Computed values

Ga4Sb3As in Cm | rev-vdW-DF2 (remark: doubtful: it includes the strain energy of another functional's geometry) | GaAs–GaSb mixing energy (P63mc endmembers as reference): 21.78 meV per atom